Calculations on Y4Au3Li [P4/mmm] (+2.4% biaxial strain in the (001) plane) with r²SCAN+SOC yield a theoretical band gap of 0.00 eV.
Calculations on tetragonal BeCd$_{3}$Te$_{4}$ [I$\bar{4}$2m] with DD-r²SCANH yield a theoretical band gap of 2.30 eV.